First-principles data

| Compound | System | Method | Remark | Bader charge of Hf (ground state) [e] | Bader charge of Hf (with the core hole, counting its charge) [e] |
|---|---|---|---|---|---|
| surface-fluorinated monoclinic HfO₂(001) bearing 7.6 bridging fluorine atoms per square nanometer | surface Hf atom (bonded to 4 O and 2 F, and to F of the adsorbate; 1.0 Å below the adsorbate-free surface's top heavy atom) beside reacted MoF6 (split into F5Mo (on Hf and O) and F (on Hf)), surface coverage 0.95 nm⁻² | r²SCAN on r²SCAN+rVV10 geometries | one of several forms of this termination; the surface is metastable, as it has a lower form; other products may be lower | 2.69 | 2.88 |